First-principles data

HISS run on interstitial gallium near the interface between amorphous HfO2 and the underlying amorphous In3GaZn2O8, 3.5 Å into the amorphous HfO2 from interface 1, bonded to 5 O at charge +3, bonded to 1 Hf + 3 O at charge +1 (remark: one site in one model; one charge is only metastable; not converged with the cell's size; the same calculation in HSE06 missed its lab check) finished: trap energy ET − EV for the +3/+2 transition, with respect to the a-In3GaZn2O8 valence band = 4.02 eV, trap energy ET − EV for the +3/+1 transition, with respect to the a-In3GaZn2O8 valence band = 3.43 eV
r2SCAN run on O vacancy with added S near the amorphous Al2O3/amorphous In3GaZn2O8 interface, d_int = 0.4 Å (in a-Al2O3, from interface #1) (remark: one site in one model; one charge is only metastable; the glass itself may hold the carrier; the passivant doesn't stay bonded at the defect; includes a wider rearrangement of the stack; its depth differs with its charge; the same calculation in HSE06 missed its lab check) finished: trap energy ET − EV for the +5/+4 transition, with respect to the a-In3GaZn2O8 valence band = 0.05 eV